[r²SCAN] WRu2Zn(110) slab (Fm-3m), film 4.3 angstroms in thickness: average distance from each atom to its closest neighbor = 2.471 Å, slab thickness d between the centres of the outermost atoms = 2.725 Å, smallest interatomic separation = 2.401 Å
[HSE06+D3] TaMoReSe6 (Cm), sheet, 2 layers: average distance from each atom to its closest neighbor = 2.507 Å, distance between the outermost atomic planes = 10.00 Å, avg. interlayer spacing = 6.636 Å
[HSE] Al5P3Sb2(100) slab (Imm2), film 6.1 angstroms in thickness: average distance from each atom to its closest neighbor = 2.407 Å, slab thickness d between the centres of the outermost atoms = 4.770 Å, smallest interatomic separation = 2.321 Å
[GGA-PBEsol] Ca2Cu3, (10-10) film, about 11 Å thick, with Eu for the outermost Ca: average distance from each atom to its closest neighbor = 2.567 Å, distance between the outermost atomic planes = 9.215 Å, first-neighbor distance from a substitutional site to the film's host atoms = 2.867 Å
[r2SCAN+rVV10] CoAlCl6 (C2), sheet, 2 layers: average distance from each atom to its closest neighbor = 2.257 Å, distance between the outermost atomic planes = 8.344 Å, avg. interlayer spacing = 5.750 Å
[r²SCAN] Ba3Sr4(101) slab (I4/mmm), film 9.5 angstroms in thickness: average distance from each atom to its closest neighbor = 4.189 Å, slab thickness d between the centres of the outermost atoms = 8.915 Å, smallest interatomic separation = 4.095 Å
[r²SCAN] Ni2InGa2(0001) slab (P-3m1), film 9.7 angstroms in thickness: average distance from each atom to its closest neighbor = 2.438 Å, slab thickness d between the centres of the outermost atoms = 8.116 Å, smallest interatomic separation = 2.361 Å
[GGA-PBEsol] Ba3In2Bi4, (010) film, about 7 Å thick (on the ordered crystal's own axes), with Ga for the outermost In: average distance from each atom to its closest neighbor = 3.046 Å, distance between the outermost atomic planes = 5.139 Å, first-neighbor distance from a substitutional site to the film's host atoms = 2.794 Å
[r²SCAN] Ti2RuAl3(10-10) slab (P63/mmc), film 4.4 angstroms in thickness: average distance from each atom to its closest neighbor = 2.525 Å, slab thickness d between the centres of the outermost atoms = 2.980 Å, smallest interatomic separation = 2.492 Å
[GGA-PBEsol] In6Al7(10-11) slab (R-3m), film 9.5 angstroms in thickness: average distance from each atom to its closest neighbor = 2.885 Å, slab thickness d between the centres of the outermost atoms = 8.867 Å, smallest interatomic separation = 2.697 Å
[r²SCAN] Zr3Au(110) slab (P4/mmm), film 4.5 angstroms in thickness: average distance from each atom to its closest neighbor = 2.839 Å, slab thickness d between the centres of the outermost atoms = 2.178 Å, smallest interatomic separation = 2.792 Å
[HSE06+D3] As2S2Se (P21/c), sheet, 1 layer: average distance from each atom to its closest neighbor = 2.276 Å, distance between the outermost atomic planes = 3.474 Å, unit-cell parameter a = 9.560 Å, unit cell dimension b = 11.62 Å
[r2SCAN+rVV10] Ca2HgI4 (R-3m), 2D sheet, N = 2 layers: average distance from each atom to its closest neighbor = 3.238 Å, distance between the outermost atomic planes = 29.60 Å, avg. interlayer spacing = 16.50 Å
[HSE] Ca3SnSe4(110) slab (P4/mmm), film 5.9 angstroms in thickness: average distance from each atom to its closest neighbor = 2.847 Å, slab thickness d between the centres of the outermost atoms = 3.139 Å, smallest interatomic separation = 2.715 Å
[r²SCAN] Hf2AgZn2(101) slab (P4/mbm), film 10.2 angstroms in thickness: average distance from each atom to its closest neighbor = 2.634 Å, slab thickness d between the centres of the outermost atoms = 9.495 Å, smallest interatomic separation = 2.466 Å
[r2SCAN+D3(BJ)] NbW2Mo2S10 (Cm), sheet, 2 layers: average distance from each atom to its closest neighbor = 2.405 Å, distance between the outermost atomic planes = 9.184 Å, avg. interlayer spacing = 6.054 Å
[r²SCAN] La3PAs2(001) slab (Immm), film 12.9 angstroms in thickness: average distance from each atom to its closest neighbor = 2.967 Å, slab thickness d between the centres of the outermost atoms = 10.74 Å, smallest interatomic separation = 2.884 Å
[r²SCAN] YbAu2Si2 (I4/mmm), (100) surface, 6.4 Å film: average distance from each atom to its closest neighbor = 2.561 Å, slab thickness d between the centres of the outermost atoms = 4.693 Å, smallest interatomic separation = 2.336 Å
[HSE] Mg2TaN3 (C2/c), (110) surface, 14.9 Å film: average distance from each atom to its closest neighbor = 1.990 Å, slab thickness d between the centres of the outermost atoms = 13.81 Å, smallest interatomic separation = 1.861 Å
[GGA-PBEsol] CaNiPN, (100) thin film, around 7 Å in thickness, indices relative to the ordered structure's axes, outermost Ca exchanged for Pb: average distance from each atom to its closest neighbor = 1.937 Å, distance between the outermost atomic planes = 5.715 Å, first-neighbor distance from a substitutional site to the film's host atoms = 2.217 Å
[r²SCAN] V7Si(100) slab (I4/mmm), film 4.2 angstroms in thickness: average distance from each atom to its closest neighbor = 2.305 Å, slab thickness d between the centres of the outermost atoms = 2.385 Å, smallest interatomic separation = 2.267 Å
[GGA-PBEsol] DyCd2(11-20) slab (P6/mmm), film 9.9 angstroms in thickness: average distance from each atom to its closest neighbor = 2.985 Å, slab thickness d between the centres of the outermost atoms = 7.538 Å, smallest interatomic separation = 2.803 Å
[GGA-PBEsol] Pt4Ni5, (100) thin film, film thickness ~8 Å, {110}-oriented with respect to the parent cubic axes, Co in place of the outermost Ni: average distance from each atom to its closest neighbor = 2.444 Å, distance between the outermost atomic planes = 6.554 Å, first-neighbor distance from a substitutional site to the film's host atoms = 2.367 Å
[r²SCAN] TiCoGeSi (Pmn21), (100) surface, 3.8 Å film: average distance from each atom to its closest neighbor = 2.343 Å, slab thickness d between the centres of the outermost atoms = 2.513 Å, smallest interatomic separation = 2.263 Å